Within PET-OMAD-S+D3(BJ) (machine-learned potential), RbMgCl3 in Pm-3m (-0.5% biaxial strain in the (110) plane) (remark: without LO-TO splitting) is found to have a highest optical phonon frequency at Γ of 321 cm^-1. MgCdO2 in Pmmn, #59 was studied in GGA-PBEsol (remark: without LO-TO splitting), where its highest optical phonon frequency at Γ equals 502 cm^-1. Cu2SiS3 in Imm2 (on the lattice of Cu2GeS3) was studied in GGA-PBEsol (remark: without LO-TO splitting), where its highest optical phonon frequency at Γ equals 516 cm^-1. Within PET-MAD-S 1.6 (machine-learned potential), CdZnSeTe in P3m1 (-1.5% biaxial strain in the (0001) plane) (remark: without LO-TO splitting) is found to have a highest optical phonon frequency at Γ of 222 cm^-1.